Simulation summary

* clean β-Si<sub>3</sub>N<sub>4</sub>(0001) surface, Cl atom (bonded to Si, and to Si of the surface; Cl-Si 2.22 Å, Cl-surface Si 2.25 Å; one of 2 alike) of intact adsorbed SiHCl3, adsorbed at a surface density of 0.67 × 10¹⁴ per cm²: PBEsol ΔSCF on r²SCAN+rVV10 geometries (remark: its lab check passed, but had no case like this; the surface is metastable, as it has a lower form; at best metastable, as a reacted form is lower) core-level Cl 2p3/2 binding energy (from the vacuum level of the adsorbate-free surface, calibrated to one measured line) 206.53 eV
* aluminum nitride (AlN), vacancy–zirconium complex (VN–ZrAl), charge -1, spin 1/2, about Cs symmetry, nucleus: Zr with 4 N at 2.12 to 2.86 Å, part of the defect and with the most spin: PBEsol on HSE06 geometries net spin on the atom (in its Voronoi cell) 0.328 electrons
* gaseous WCl5(py), name: pentachloro(pyridine)tungsten: binary-encounter-Bethe (BEB) theory on G0W0 levels//ωB97X-D3(BJ) (remark: not checked against measurements) total electron-impact ionization cross section at 70 eV 36.0 Å², total electron-impact ionization cross section at 100 eV 34.6 Å², total electron-impact ionization cross section at 200 eV 26.9 Å², total electron-impact ionization cross section at 500 eV 15.6 Å², total electron-impact ionization cross section at 1000 eV 9.36 Å²
* m-zirconium oxide, vacancy–scandium complex (VO–ScZr), charge +2, spin 1/2, on the O site with 3 Zr at a mean 2.09 Å, about C1 symmetry, nucleus: Zr with 7 O at 2.05 to 2.36 Å, 2.36 Å from the atom with the most spin: PBEsol on HSE06 geometries (remark: the isotropic part lacks core polarization) axial ⁹¹Zr hyperfine coupling b (A∥ = a + 2b) -0.80 MHz
* O interstitial in amorphous Ga-Zn-O (Ga:Zn = 5:1), site where it relaxes to a peroxide ion in the 0 charge state, with one O coordinated to Ga at 1.92 and 2.02 Å and the other to Zn at 1.99 Å and Ga at 2.05 Å: HSE06 (relaxed in HSE06) (remark: a learned potential made the glass; not checked against measurements, and a related check on crystals missed; the RPA puts such levels lower in energy; one site in one model) transition level below conduction band (0/-2) 1.92 eV
* amorphous SiO<sub>2</sub> presenting 1.4 free OH per nm², reaction Si* + 4 HCOOH(g) → Si vacancy holding 4 H + Si(HCOO)4(g) at a top Si atom (originally bonded to 4 O), periodic surface cell, 1.45 nm² in area: rev-vdW-DF2//r²SCAN+rVV10 (remark: r2SCAN+rVV10 missed its lab check on which materials etch; a state may be metastable; another Si also takes a fifth neighbour, which the equation doesn't show; one patch of a glass that a learned potential made; the site is in a strained three-membered ring; the surface is metastable, as it has a lower form) overall reaction energy per atom removed -1.30 eV
* boron arsenide (BAs) (space group F-43m), N_As at the As core of the 90° Shockley partial dislocation, Burgers vector 1/6⟨112⟩, line along ⟨110⟩, glide plane (111), core structure: glide set, with the double-period reconstruction, one defect per 13.5 Å of line: DFT-r2SCAN distance from N to its nearest atom (in the bulk, charge 0) 1.72 Å, Löwdin charge of N (in the bulk, charge 0) -0.29 e, relaxation volume (in the bulk, charge 0) -18.4 Å³
* an extra Al atom in amorphous Ge2As3Se5, charge +3, Fermi level at mid-gap, mean over cells' lowest sites: DFT-r2SCAN (remark: not checked against measurements; a learned potential made the glass; the guest binds to a flaw of the glass in some cells) solution energy (against bulk Al) 0.58 eV, solution energy (against a free Al atom) -3.01 eV
* rhombohedral bismuth(III) telluride (space group R-3m), oxygen on the tellurium site (OTe), Wyckoff site 6c, coordinated by 3 Bi and 2 Te at an average distance of 3.36 Å, chemical potentials set to those of the pure elements: r²SCAN+rVV10 with HSE06 band edges (remark: not checked against measurements) formation energy with Fermi level in mid gap -0.54 eV, most stable charge with Fermi level in mid gap 0.00 e
* Int-1 in the hydrolytic cleavage of the Si-N bond of the silicon nitride model Si(NH<sub>2</sub>)<sub>2</sub>(OH)-NHSiH<sub>3</sub> by water in solution, 6 further explicit waters, in pure water, associative path; at this point: adduct: ωB97M-V/SMD//B3LYP-D4 Si-N Wiberg bond order (bond to the leaving group) 0.74, intrinsic atomic orbital charge on the central Si 1.74 e, intrinsic atomic orbital charge on the leaving N -1.19 e
* insertion PtCl₂(CO)₂(g) + SiHCl(g) → Pt(SiHCl₂)Cl(CO)₂(g): ωB97X-D3(BJ) Pt-Cl distance (reacting bond in the first reactant) 2.28 Å, Pt-Cl Mayer bond order (reacting bond in the first reactant) 0.81, Hirshfeld charge on the Pt in the first reactant 0.33 e
* Al5Mo (space group R-3c), interstitial O next to a vacancy of Al, vacancy on the 12c Al site, in a hole beside the vacant site: DFT-r2SCAN relaxation volume (192-site supercell) 4.4 Å³, distance from the defect atom to the nearest Al atom 1.82 Å, distance from the O defect atom to the center of the vacant site 2.27 Å
* SiH(CH<sub>3</sub>)<sub>3</sub>* dissociation to Si(CH<sub>3</sub>)<sub>3</sub>* + H* on (CH<sub>3</sub>)<sub>3</sub>CN/Mo(110) with 2.9 (CH<sub>3</sub>)<sub>3</sub>CN species/nm², slab area 1.75 × 10⁻¹⁴ cm² per cell: rev-vdW-DF2 (remark: this method missed its lab check on clean surfaces' barriers; the saddle is mainly another motion than the bond's breaking) activation barrier from the adsorbed reactant 0.55 eV
* a-InGaZnO (In:Ga:Zn = 1:3:6), Zn atom (bonded to 5 O; 3.27 Å from the defect) at interstitial H (charge +1; as a hydroxyl; nearest metals Ga at 2.4 Å, Zn at 2.6 Å, Zn at 2.6 Å, Ga at 2.8 Å and Zn at 3.1 Å): DFT-r2SCAN (remark: not checked against measurements; a learned potential made the glass; without the cell's charged background, about 0.2 eV higher per unit of positive charge; with the core hole its sign may differ) initial-state Zn 1s binding-energy shift (relative to its element's mean in the defect-free film) 0.15 eV, initial-state Zn 1s binding-energy shift (relative to the same atom without the defect) -0.02 eV
* reaction Al(iPr-amd)(CH3)* → Al(iPr-amd)* + CH3* on Al-terminated Ni2Al3(10-11), iPr-amd: N,N'-diisopropylacetamidinate: rev-vdW-DF2 (remark: a much lower path may exist) Al-C distance in the transition state (breaking bond) 2.55 Å, magnitude of the transition state's imaginary frequency (rigid slab) 72 cm-1, net Bader charge on the adsorbate in the transition state -0.63 e, zero-point correction to the forward barrier -0.01 eV
* single oxygen vacancy with an added NH unit near the amorphous HfO<sub>2</sub>/amorphous Al<sub>2</sub>O<sub>3</sub> heterointerface, d<sub>int</sub> = 0.1 Å (in a-Al<sub>2</sub>O<sub>3</sub>, from interface #1): DFT-HSE06 (remark: one site in one model; its depth differs with its charge; this method missed its lab check) isotropic N-14 hyperfine coupling of the atom with the most spin (charge state +3) 36.5 MHz
* Hf<sub>0.5</sub>Zr<sub>0.5</sub>O<sub>2</sub>:(Mg,Nb) in the polar Pca2₁ phase, on 6.25% and 12.5% of cation sites respectively, zero pressure, one Hf<sub>13</sub>Zr<sub>13</sub>Nb<sub>4</sub>Mg<sub>2</sub>O<sub>64</sub> SQS: r²SCAN+rVV10 (remark: not checked against measurements) Hill bulk modulus 200 GPa, Hill shear modulus 106 GPa
* one H atom filling a monovacancy 4.6 Å beneath the Nb(110) surface, H displaced to one side of the vacant site, energy includes forming the vacancy: rev-vdW-DF2 height of H above the clean surface's top atoms -5.57 Å, displacement of H from the lattice site 1.39 Å, distance from H to the nearest Nb 1.96 Å, Bader charge of H -0.52 e, largest displacement of a host atom 0.13 Å
* TiN(001)/amorphous HfO<sub>2</sub>/TiN(001), O atom (bonded to 3 Hf at 2.01 to 2.20 Å; 3.1 Å from the defect's centre; 4.3 Å into the amorphous HfO2 from the electrode's outer plane) at interstitial N (2.2 Å into the amorphous HfO2 from the electrode's outer plane) in a stack: PBEsol ΔSCF on r²SCAN geometries (remark: atoms' shifts narrowly missed their lab check; one small model of the interface; the stack has a lower, rebuilt form; includes a wider rearrangement of the stack) core-level O 1s binding-energy shift (relative to the same atom without the defect) -1.08 eV, initial-state part of the O 1s shift (relative to the same atom without the defect) -1.14 eV, final-state (screening) part of the O 1s shift (relative to the same atom without the defect) 0.06 eV
* single MoS<sub>2</sub> sheet, one impact of a neutral 25 eV N atom, normal incidence, impact parameters 1.44 Å and 1.89 Å to two topmost S atoms, T = 0 K: RPBE molecular dynamics (remark: not checked against measurements; one trajectory, not a mean) greatest recoil energy of any of the slab's atoms 2.02 eV
* reaction of Hf(OH)<sub>3</sub>–OHf(OH)<sub>3</sub> (model compound for HfO<sub>2</sub>) with HF and the H<sub>3</sub>O⁺ ion that cleaves the Hf–O linkage in water, 3 extra explicit H2O, [etchant] = 1 M (pre-associated), not the lowest path found, metal first coordinates the incoming group: LC-ωPBE-D3(BJ)/SMD//B3LYP-D4 (remark: this method missed its lab check; the metal has fewer neighbors than in many solids, so may react far more easily than its film; the metal may hold too few waters; ωB97M-V's barriers on metals are below measured ones; forms with a further bridge, which can be much lower, were left out) Gibbs energy barrier at 25 °C (largest rise from the reactants or any minimum reached first) 55.2 kJ/mol
* otherwise clean Ge(001)-2×1, strained by +1.5% in its plane, reaction SiH2Cl* → SiH2* + Cl* (decomposition of an adsorbed fragment; the group's Cl moves to a surface Ge atom that is three or more bonds from its site, and its Si atom bonds to a surface Ge atom that is two bonds from its site) at the two atoms of one dimer (Ge-SiH2Cl and Ge-Cl), 2.64 nm² cell: RPBE//r²SCAN+rVV10 (remark: not checked against measurements) reaction energy (to the product, at the best site found) 0.17 eV
* gallium(III) arsenide (GaAs), hydrogen–magnesium complex (H<sub>i</sub>–Mg<sub>Ga</sub>), charge -1, spin 1/2, about Cs symmetry, nucleus: Ga with 4 As at 2.46 to 2.57 Å, 4.21 Å from the atom with the most spin: DFT-HSE06 (remark: this charge is never the stable one; not fully relaxed) net spin on the atom (in its Voronoi cell) 0.209 electrons, net s spin on the atom (in its PAW sphere) 0.088 electrons, net p spin on the atom (in its PAW sphere) 0.103 electrons, net d spin on the atom (in its PAW sphere) 0.002 electrons
* gallium(III) nitride (GaN), hydrogen–arsenic complex (H<sub>i</sub>–As<sub>N</sub>), charge 0, spin 1/2, about Cs symmetry, nucleus: As with 4 Ga at 2.27 to 2.30 Å, part of the defect, 3.21 Å from the atom with the most spin: DFT-HSE06 (remark: this charge is never the stable one; the isotropic part lacks core polarization; in a test radical the isotropic part was over 25% off the all-electron value) isotropic ⁷⁵As hyperfine coupling a 6.79 MHz, axial ⁷⁵As hyperfine coupling b (A∥ = a + 2b) 0.35 MHz
* titanium diboride (TiB<sub>2</sub>) (space group P6/mmm), added Zn atom, in a B site, the original B pushed off it: DFT-r2SCAN Bader charge of Zn -0.34 e, magnetic moment of Zn 0 μB, relaxation volume 19.1 Å³, shortest Zn-B distance 1.92 Å, shortest Zn-Ti distance 2.43 Å
* perovskite CaTiO3 with 1 K for Ca and 1 Nb for Ti in 8 formula units, one quasi-random cell, stress-free, space group P1, pseudocubic axes a ≤ b ≤ c: r²SCAN+rVV10 (remark: not checked against measurements; the perovskite cell's tilts and polarity may come from its cation order; includes local shifts around the defects) mean polar displacement of Ti along a 0.020 Å, mean polar displacement of Ti along b 0.035 Å, mean polar displacement of Ti along c 0.072 Å
* amorphous Ti<sub>35</sub>Al<sub>15</sub>N<sub>50</sub> with one Ti atom replaced by Na, mean across local environments, one per site: RPBE on r²SCAN geometries (remark: not checked against measurements; a learned potential made the glass; only 1 site gave a value; sites were chosen for an easy hop of the host's atom) barrier to hop into a neighbouring Ti vacancy 0.15 eV
* CoSi<sub>2</sub>(111) (bare, Si-Co-Si termination), surface Co atom (bonded to 7 Si, and to Cl of the adsorbate; 0.5 Å below the adsorbate-free surface's top heavy atom; one of 2 alike) beside intact adsorbed MoCl5, adsorbed at a surface density of 0.91 × 10¹⁴ per cm²: PBEsol ΔSCF on r²SCAN+rVV10 geometries (remark: its lab check passed, but had no case like this; at best metastable, as a reacted form is lower) core-level Co 2p3/2 binding-energy shift (relative to the substrate's own line) -0.26 eV
* hafnium orthosilicate (HfSiO<sub>4</sub>) (space group I4<sub>1</sub>/amd), lanthanum–fluorine complex (LaHf–FO), q = -1, S = 1/2, approximate Cs symmetry: PBEsol on HSE06 geometries (remark: this charge is never the stable one) net spin on all the F atoms 0.00 electrons, net spin on all the Hf atoms 0.09 electrons, net spin on all the La atoms 0.00 electrons, net spin on all the O atoms 0.42 electrons, net spin on all the Si atoms 0.49 electrons
* a shorted capacitor of polar (Pca21) ZrO2 (001) between Cu(111) electrodes, 8 cation planes thick, fcc Cu strained to fit the film, abrupt single-domain model, polarization counted from cubic fluorite: r²SCAN+rVV10 (remark: the same calculation in HSE06 missed its lab check) electron barrier (interface that the polarization points toward) 2.53 eV, hole barrier (interface that the polarization points toward) 1.87 eV
* amorphous-phase HfF<sub>4</sub>, ligand transfer F* + CCl4 → Cl* + CFCl3, which hands Cl to a top Hf atom (originally bonded to 6 F), periodic surface cell, 1.39 nm² in area: rev-vdW-DF2//r²SCAN+rVV10 (remark: not checked against measurements; one site of one small amorphous model) adsorption energy before reaction (negative if bound) -0.34 eV, reaction energy (from the separated reactants to the separated products) 0.05 eV, reaction energy (from the separated reactants to the adsorbed products, before desorption) 0.00 eV, desorption energy of the gaseous product 0.05 eV
* bare Co(0001), C atom (bonded to 2 C and S, and to Co of the surface) of intact adsorbed PhSH, coverage 1.19 per nm²: r²SCAN on r²SCAN+rVV10 geometries (remark: at best metastable, as a reacted form is lower) Bader charge of C (ground state) -0.20 e, Bader charge of C (with the core hole, counting its charge) -1.27 e, adsorbate's gain of Bader electrons with the core hole (which overstates the charge transfer) 0.96